DFT results

At the rev-vdW-DF2 level, Ni(CH2CHCH)/Ni(111) shows a shortest bond from adsorbate Ni to surface Ni of 2.30 Å, a shortest bond from adsorbate C to surface Ni of 2.00 Å, a shortest bond from adsorbate H to surface Ni of 1.83 Å, a Ni-C bond length within the adsorbate of 1.95 Å, a longest C-H bond length within the adsorbate of 1.14 Å and a longest C-C bond length within the adsorbate of 1.45 Å.
According to rev-vdW-DF2, Ni(CH2CHCH2) adsorbed on Al/Ni-terminated NiAl(110) has a shortest bond from adsorbate Ni to surface Ni of 2.35 Å, a shortest bond from adsorbate Ni to surface Al of 2.46 Å, a longest Ni-C bond length within the adsorbate of 2.07 Å, a longest C-H bond length within the adsorbate of 1.10 Å and a C-C bond length within the adsorbate of 1.41 Å.